Task: estimate the DFT-HSE06 result for a niobium substitutional on indium (NbIn) in IGZO in R3m (ordered cell, defect charge +2) (remark: its small supercell probably lowers the symmetry).
Answer: separation between niobium and its 6th closest neighboring oxygen atom 2.07 Å and bond-stretching force constant k between Nb and its 6th closest O atom 1.9 eV/Å²

Q: What does ωB97M-V//r²SCAN+rVV10 give for CoCp(CO)2 adsorbed on dried amorphous SiO2, with strained, exposed Si and 1.4 free OH per nm² (coverage 0.69 per nm², reacted: its Co on 1 Si, 1 of its C on 1 O, inserted into a surface bond, and in the surface 1 Si-O bond opened) (remark: the same calculation in r2SCAN+rVV10 missed its lab check; one small patch, and a learned potential made the glass; the surface is metastable, as it has a lower form; other products may be lower)?
A: The adsorption energy of the reacted state relative to the gas-phase molecule (negative if exothermic) is -1.17 eV.

Q: What does transition-state theory on optB88-vdW//r²SCAN+rVV10 give for the reaction [C5H9O2]* + Ru(EtCp)2 → EtCp* + [C5H9O2]Ru(EtCp)* (Ru(EtCp)2 = bis(ethylcyclopentadienyl)ruthenium) at a full inhibitor layer of pivalic acid (bound by tBuCOOH → C5H9O2* + ½ H2; 3.8 per nm²) on clean (0001) facet of Ru (at a gas pressure of 10 Pa, in a 1.57 nm² simulation cell) (remark: not checked against measurements; from a constrained structure, not a true saddle; with estimated vibrations)?
A: The log k (base 10, k in s⁻¹) for the surface reaction from the adsorbed state at 250 °C is -39.7.

Task: estimate the r²SCAN on HSE06 geometries result for substitutional platinum (PtSi) in diamond cubic elemental silicon (charge -1, spin 1/2, about C1 symmetry, nucleus: Si with 1 Pt at 2.31 Å and 3 Si at 2.31 to 2.41 Å, 2.31 Å from the atom with the most spin) (remark: not the lowest state that a search found; the ground state is unsure).
Answer: spin density integrated over the atom's Voronoi cell -0.006 electrons

Task: estimate the PBE0-D3(BJ) on r²SCAN+rVV10 geometries result for one H2O molecule in HfO<sub>2</sub> (amorphous) (site of lowest insertion energy in one supercell, nearest atom of the unperturbed glass 0.93 Å from its center, tightest contact H–O 1.51 Å) (remark: not checked against measurements; a learned potential made the glass; bonds of the glass change; for the intact gas, which may also react with the glass).
Answer: ΔE<sub>sol</sub> (free gas → dissolved state, negative if exothermic) -0.39 eV